First-principles data

Zn₂Mg₃Te₅ (I4̄m2), +2.25% uniaxial strain along [001], other dimensions held; GGA-PBEsol; lowest optical phonon at the zone centre (negative if imaginary): 32.34 cm⁻¹; mean electronic relative permittivity: 6.840; long-wavelength refractive index (mean over directions): 2.615; birefringence (extraordinary less ordinary index): -0.031